Computed values

- K<sub>2</sub>Tl<sub>2</sub>V<sub>2</sub>O<sub>7</sub> [P-3m1, #164]: r2SCAN meta-GGA density ρ 5.06 g cm⁻³, signed distance to the hull of all other phases (positive above) -16 meV atom⁻¹, energy of cohesion 4.87 eV atom⁻¹
- InTi<sub>6</sub>O<sub>4</sub>N<sub>4</sub> [P2<sub>1</sub>/m, #11]: r2SCAN meta-GGA density ρ 4.68 g cm⁻³, signed distance to the hull of all other phases (positive above) 88 meV atom⁻¹, energy of cohesion 6.35 eV atom⁻¹, density of states at the Fermi level 0.39 per eV per atom
- Ti<sub>3</sub>N<sub>4</sub> [P6<sub>3</sub>/m, #176]: r2SCAN meta-GGA density ρ 3.99 g cm⁻³, signed distance to the hull of all other phases (positive above) 182 meV atom⁻¹, energy of cohesion 6.26 eV atom⁻¹
- Al<sub>3</sub>VO<sub>6</sub> [C2/m, #12]: r²SCAN+U density ρ 3.84 g cm⁻³, signed distance to the hull of all other phases (positive above) 30 meV atom⁻¹
- Sc4Se3SCl4 [P21/m]: r²SCAN+D4 density ρ 3.33 g cm⁻³, signed distance to the hull of all other phases (positive above) 10 meV atom⁻¹
- SnB<sub>4</sub>O<sub>7</sub> [P2/c, #13]: r2SCAN meta-GGA density ρ 2.98 g cm⁻³, signed distance to the hull of all other phases (positive above) 23 meV atom⁻¹, energy of cohesion 6.34 eV atom⁻¹; vs lab value: SnB4O7 (β, Pmn21): density 4.44 g/cm³ (calculated from X-ray cell)
- ilmenite-type ZnSiO<sub>3</sub>: r2SCAN meta-GGA density ρ 5.24 g cm⁻³, signed distance to the hull of all other phases (positive above) 115 meV atom⁻¹, energy of cohesion 5.31 eV atom⁻¹; vs lab value: density 5.253 g/cm³ (ilmenite, X-ray density, powder X-ray diffraction)
- Hf5ZrN5 [C2/m]: r2SCAN meta-GGA density ρ 12.53 g cm⁻³, signed distance to the hull of all other phases (positive above) 49 meV atom⁻¹, energy of cohesion 7.33 eV atom⁻¹, density of states at the Fermi level 0.30 per eV per atom
- PdAl<sub>3</sub>F<sub>12</sub> [P-1, #2]: r2SCAN meta-GGA density ρ 3.91 g cm⁻³, signed distance to the hull of all other phases (positive above) 45 meV atom⁻¹, energy of cohesion 4.82 eV atom⁻¹
- Ca<sub>2</sub>Sn<sub>3</sub>GeP<sub>4</sub> [R-3m, #166]: r2SCAN meta-GGA density ρ 4.34 g cm⁻³, signed distance to the hull of all other phases (positive above) 205 meV atom⁻¹, energy of cohesion 3.52 eV atom⁻¹, density of states at the Fermi level 0.17 per eV per atom
- Co4GaGe5 [P-3m1]: r2SCAN meta-GGA density ρ 8.24 g cm⁻³, energy of cohesion 4.13 eV atom⁻¹, density of states at the Fermi level 0.214 per eV per atom
- Hf<sub>2</sub>Si<sub>3</sub>As [Cmcm, #63]: r2SCAN meta-GGA density ρ 8.43 g cm⁻³, signed distance to the hull of all other phases (positive above) 5 meV atom⁻¹, energy of cohesion 5.60 eV atom⁻¹, density of states at the Fermi level 0.20 per eV per atom
- ScGeSe<sub>3</sub> [R-3, #148]: r²SCAN+rVV10 density ρ 4.74 g cm⁻³, signed distance to the hull of all other phases (positive above) 12 meV atom⁻¹, energy of cohesion 4.39 eV atom⁻¹
- PdSi<sub>9</sub> [P-3m1, #164]: r2SCAN meta-GGA density ρ 3.05 g cm⁻³, signed distance to the hull of all other phases (positive above) 27 meV atom⁻¹, energy of cohesion 4.69 eV atom⁻¹, density of states at the Fermi level 0.08 per eV per atom
- CdIn<sub>2</sub>GeN<sub>4</sub> [P-42m, #111]: r²SCAN+rVV10 density ρ 6.89 g cm⁻³, signed distance to the hull of all other phases (positive above) 71 meV atom⁻¹, energy of cohesion 3.82 eV atom⁻¹
- CsNaTl6Sr12O16 [P3m1]: r²SCAN+rVV10 density ρ 6.33 g cm⁻³, signed distance to the hull of all other phases (positive above) 3 meV atom⁻¹, energy of cohesion 4.69 eV atom⁻¹
- orthorhombic PrGaO<sub>3</sub>: r2SCAN meta-GGA density ρ 7.34 g cm⁻³, signed distance to the hull of all other phases (positive above) -11 meV atom⁻¹; vs lab value: density 7.399 g/cm³ (perovskite, from unit-cell volume)
- monoclinic Li2ZrO3 [C2/c]: r2SCAN meta-GGA density ρ 4.19 g cm⁻³, signed distance to the hull of all other phases (positive above) -18 meV atom⁻¹, energy of cohesion 5.85 eV atom⁻¹; vs lab value: density 4150 kg/m³ (298 K, theoretical density)
- KNi<sub>4</sub>Sc<sub>16</sub>Ge<sub>4</sub>Te<sub>16</sub> [P-6m2, #187]: r²SCAN+rVV10 density ρ 5.10 g cm⁻³, energy of cohesion 4.77 eV atom⁻¹, density of states at the Fermi level 0.277 per eV per atom
- ZnSbSe<sub>2</sub>S [P-3m1, #164]: r²SCAN+rVV10 density ρ 5.16 g cm⁻³, energy of cohesion 3.02 eV atom⁻¹, density of states at the Fermi level 0.292 per eV per atom
- Fe4GaSb [P-62m]: GGA-PBEsol density ρ 7.72 g cm⁻³, signed distance to the hull of all other phases (positive above) 145 meV atom⁻¹, density of states at the Fermi level 0.87 per eV per atom
- NbIr [Pmma, #51]: r2SCAN meta-GGA density ρ 14.85 g cm⁻³, signed distance to the hull of all other phases (positive above) 32 meV atom⁻¹, energy of cohesion 7.34 eV atom⁻¹, density of states at the Fermi level 0.89 per eV per atom; vs lab value: NbIr (L1_0, P4/mmm): density 15.2 g/cm³
- LiBa6CaLa6NiW6O36 [P1]: r²SCAN+U+rVV10 density ρ 7.41 g cm⁻³, signed distance to the hull of all other phases (positive above) 10 meV atom⁻¹
- Ba<sub>4</sub>Mn<sub>4</sub>(P<sub>2</sub>NO<sub>6</sub>)(P<sub>2</sub>O<sub>7</sub>)<sub>3</sub> [P1, #1]: r²SCAN+U density ρ 4.17 g cm⁻³
- Ga5AlSb5As [P3m1]: r²SCAN+rVV10 density ρ 5.34 g cm⁻³, signed distance to the hull of all other phases (positive above) 37 meV atom⁻¹, energy of cohesion 3.22 eV atom⁻¹
- Ge<sub>3</sub>SiO<sub>8</sub> [P3<sub>1</sub>21, #152]: r2SCAN meta-GGA density ρ 3.88 g cm⁻³, signed distance to the hull of all other phases (positive above) 51 meV atom⁻¹, energy of cohesion 5.32 eV atom⁻¹
- ScSi [Pnma, #62]: r2SCAN meta-GGA density ρ 3.36 g cm⁻³, signed distance to the hull of all other phases (positive above) -76 meV atom⁻¹, energy of cohesion 5.21 eV atom⁻¹, density of states at the Fermi level 0.47 per eV per atom; vs lab value: ScSi (Cmcm): density 3.363 g/cm³ (X-ray)
- MoTe<sub>2</sub> [R32, #155]: r²SCAN+D4 density ρ 7.15 g cm⁻³, signed distance to the hull of all other phases (positive above) 17 meV atom⁻¹; vs lab value: MoTe2 (hexagonal, P63/mmc): density 7.7 g/cm³ (298 K)
- MgHg<sub>3</sub>Te<sub>4</sub> [I-42m, #121]: r²SCAN+rVV10 density ρ 6.86 g cm⁻³, signed distance to the hull of all other phases (positive above) 13 meV atom⁻¹, energy of cohesion 2.12 eV atom⁻¹
- BaSr3Ge2 [P21/m]: r2SCAN meta-GGA density ρ 4.30 g cm⁻³, signed distance to the hull of all other phases (positive above) 2 meV atom⁻¹, energy of cohesion 3.18 eV atom⁻¹
- PrNiSb<sub>2</sub> [P4/nmm, #129]: r2SCAN meta-GGA density ρ 7.67 g cm⁻³, signed distance to the hull of all other phases (positive above) 44 meV atom⁻¹, density of states at the Fermi level 0.59 per eV per atom
- Ba<sub>3</sub>NiO<sub>4</sub> [R-3, #148]: r²SCAN+U density ρ 5.99 g cm⁻³, signed distance to the hull of all other phases (positive above) 30 meV atom⁻¹